Task: estimate the HSE06 on r2SCAN geometries result for an O atom (bonded to 4 Zn; 2.73 Å from the defect) at an O vacancy holding one H (charge +1; as H on metal; the missing O was bonded to 4 Zn; nearest metals Zn at 1.9 Å, Zn at 2.1 Å, Zn at 2.4 Å, Zn at 2.8 Å and Zn at 2.9 Å) in amorphous In-Ga-Zn-O (In:Ga:Zn = 1:1:4) (remark: such values missed their lab check; a learned potential made the glass).
Answer: C_Q (e²qQ/h) of ¹⁷O -3.45 MHz

Q: What does HSE06 on r2SCAN geometries give for an O atom (bonded to 2 Ga and 1 Zn; 3.78 Å from the defect) at interstitial H (charge -1; as a hydroxyl; nearest metals Ga at 2.5 Å, In at 2.6 Å, In at 2.9 Å, Ga at 2.9 Å and In at 3.0 Å) in low-density amorphous InGaZnO₄ (5.24 g/cm³) (remark: such values missed their lab check; a learned potential made the glass; metals trap two of the electrons, and in HSE06 such forms are almost never as stable as charge +1; includes a lasting rearrangement of the glass)?
A: The C_Q (e²qQ/h) of ¹⁷O is 5.56 MHz.

Q: What does LAK on r2SCAN geometries give for an O atom (bonded to 2 Ga and 2 Zn; 2.88 Å from the defect) at an O vacancy holding one H (charge +1; as H on metal; the missing O was bonded to 2 Ga and 1 Zn; nearest metals Ga at 1.8 Å, Zn at 2.0 Å, Ga at 2.5 Å, Zn at 3.1 Å and Ga at 3.3 Å) in amorphous GaZnO_x (Ga/Zn = 2/1) (remark: such values missed their lab check; a learned potential made the glass)?
A: The C_Q (e²qQ/h) of ¹⁷O is 4.10 MHz.

Task: estimate the r2SCAN with semicore states result for an O atom (bonded to 2 In and 1 Ga at 1.84 to 2.19 Å) in amorphous In-Ga-Zn-O (In:Ga:Zn = 2:2:1) (defect-free quenched configuration #5) (remark: such values missed their lab check; a learned potential made the glass).
Answer: C_Q (e²qQ/h) of ¹⁷O -3.32 MHz

Task: estimate the LAK on r2SCAN geometries result for an O atom (bonded to 2 Ga and 2 Zn; 2.82 Å from the defect) at an O vacancy (charge +2; the missing O was bonded to 1 In and 2 Ga; nearest metals In at 2.0 Å, Ga at 2.6 Å, Ga at 2.7 Å, Zn at 3.1 Å and Zn at 3.3 Å) in amorphous In-Ga-Zn-O (In:Ga:Zn = 2:1:1) (remark: such values missed their lab check; a learned potential made the glass; the sign means little, as η is near 1).
Answer: C_Q (e²qQ/h) of ¹⁷O 3.01 MHz

Q: What does r2SCAN with semicore states give for an O atom (bonded to 4 In at 2.12 to 2.37 Å) in amorphous In-Ga-Zn-O (In:Ga:Zn = 4:2:3) (defect-free quenched configuration #1) (remark: such values missed their lab check; a learned potential made the glass)?
A: The C_Q (e²qQ/h) of ¹⁷O is -1.89 MHz.

Q: What does HSE06 on r2SCAN geometries give for an O atom (bonded to 3 Ga; 2.67 Å from the defect) (the lower in coupling of 2 such) at an O vacancy holding two H (charge 0; as two H on metals; the missing O was bonded to 3 Ga; nearest metals Ga at 1.8 Å, Ga at 1.8 Å, Ga at 2.5 Å, Ga at 3.1 Å and Ga at 3.5 Å) in glassy Ga₂O₃ (remark: such values missed their lab check; a learned potential made the glass)?
A: The C_Q (e²qQ/h) of ¹⁷O is -6.27 MHz.

Q: What does HSE06 on r2SCAN geometries give for an O atom (of a hydroxyl; neighbours In at 2.17 Å (which has 5 O), Zn at 2.26 Å (6 O), In at 2.27 Å (5 O); H at 0.971 Å; 0.97 Å from the defect) at interstitial H (charge +1; as a hydroxyl; nearest metals In at 2.5 Å, In at 2.6 Å, Zn at 2.7 Å, In at 2.8 Å and Zn at 2.8 Å) in amorphous In-Ga-Zn-O (In:Ga:Zn = 1:1:2) (remark: such values missed their lab check; a learned potential made the glass)?
A: The C_Q (e²qQ/h) of ¹⁷O is -6.41 MHz and the electric field gradient asymmetry parameter is 0.27.

Q: What does DFT (r2SCAN) give for an O atom (bonded to 4 In at 2.10 to 2.31 Å) in glassy In₂O₃ (defect-free quenched configuration #3) (remark: such values missed their lab check; a learned potential made the glass)?
A: The C_Q (e²qQ/h) of ¹⁷O is 1.52 MHz and the electric field gradient asymmetry parameter is 0.58.

Q: What does DFT (r2SCAN) give for an O atom (bonded to 1 In and 3 Zn; 3.06 Å from the defect) at interstitial H (charge +1; as a hydroxyl; nearest metals Zn at 2.5 Å, Zn at 2.6 Å, Zn at 2.6 Å, Zn at 2.7 Å and Zn at 2.7 Å) in amorphous InZnO_x (In/Zn = 1/1) (remark: such values missed their lab check; a learned potential made the glass; the structure isn't a minimum in HSE06; includes a lasting rearrangement of the glass)?
A: The C_Q (e²qQ/h) of ¹⁷O is 1.83 MHz and the electric field gradient asymmetry parameter is 0.48.

Task: estimate the HSE06 on r2SCAN geometries result for an O atom (bonded to 1 In and 3 Zn; 3.04 Å from the defect) at an O vacancy holding two H (charge +2; as one H on metal and a hydroxyl; the missing O was bonded to 1 In, 1 Ga and 1 Zn; nearest metals Zn at 1.7 Å, Ga at 2.0 Å, In at 2.8 Å, Zn at 3.3 Å and Zn at 3.3 Å) in amorphous In-Ga-Zn oxide (In:Ga:Zn = 5:1:6) (remark: such values missed their lab check; a learned potential made the glass).
Answer: C_Q (e²qQ/h) of ¹⁷O 1.33 MHz

Task: estimate the HSE06 on r2SCAN geometries result for an O atom (bonded to 2 In and 1 Zn; 3.56 Å from the defect) at an O vacancy holding two H (charge +2; as one H on metal and a hydroxyl; the missing O was bonded to 2 In and 2 Zn; nearest metals In at 2.2 Å, In at 2.6 Å, Zn at 2.7 Å, Zn at 3.0 Å and In at 3.8 Å) in amorphous In-Ga-Zn-O (In:Ga:Zn = 2:1:2) (remark: such values missed their lab check; a learned potential made the glass; the structure isn't a minimum in HSE06).
Answer: C_Q (e²qQ/h) of ¹⁷O 6.05 MHz

Task: estimate the DFT (r2SCAN) result for an O atom (neighbours In at 2.08 Å (which has 4 O), In at 2.09 Å (5 O), In at 2.63 Å (6 O); 3.28 Å from the defect) at an O vacancy (charge 0; the missing O was bonded to 3 In and 1 Ga; nearest metals In at 1.9 Å, In at 2.2 Å, In at 2.5 Å, Ga at 3.1 Å and Ga at 3.5 Å) in amorphous InGaO_x (In/Ga = 3/1) (remark: such values missed their lab check; a learned potential made the glass; it may ionize in a larger cell; includes a lasting rearrangement of the glass).
Answer: C_Q (e²qQ/h) of ¹⁷O 4.33 MHz and electric field gradient asymmetry parameter 0.48

Q: What does DFT (r2SCAN) give for an O atom (bonded to 1 In and 3 Zn; 2.82 Å from the defect) at an O vacancy (charge 0; the missing O was bonded to 2 In and 2 Zn; nearest metals In at 1.7 Å, Zn at 2.3 Å, In at 2.5 Å, Zn at 2.6 Å and Zn at 3.1 Å) in amorphous In-Zn oxide (In:Zn = 1:3) (remark: such values missed their lab check; a learned potential made the glass; it may ionize in a larger cell; includes a lasting rearrangement of the glass)?
A: The C_Q (e²qQ/h) of ¹⁷O is 1.86 MHz and the electric field gradient asymmetry parameter is 0.77.

Task: estimate the HSE06 on r2SCAN geometries result for an O atom (bonded to 4 Zn; 3.19 Å from the defect) at interstitial H (charge -1; as a hydroxyl; nearest metals Zn at 2.5 Å, Zn at 2.5 Å, Zn at 2.7 Å, In at 2.9 Å and Zn at 3.1 Å) in amorphous InZnO_x (In/Zn = 1/2) (remark: such values missed their lab check; a learned potential made the glass; it may ionize in a larger cell; metals trap two of the electrons, and in HSE06 such forms are almost never as stable as charge +1; includes a lasting rearrangement of the glass; the sign means little, as η is near 1).
Answer: C_Q (e²qQ/h) of ¹⁷O -1.05 MHz

Q: What does DFT (r2SCAN) give for an O atom (neighbours Ga at 1.85 Å (which has 5 O), Ga at 1.93 Å (4 O), In at 2.09 Å (6 O); 3.81 Å from the defect) at interstitial H (charge -1; as H on metal; nearest metals In at 1.8 Å, Ga at 1.9 Å, Ga at 3.2 Å, In at 3.3 Å and Ga at 3.7 Å) in amorphous In-Ga oxide (In:Ga = 1:2) (remark: such values missed their lab check; a learned potential made the glass; usually not the lowest form at this charge)?
A: The C_Q (e²qQ/h) of ¹⁷O is 5.96 MHz and the electric field gradient asymmetry parameter is 0.36.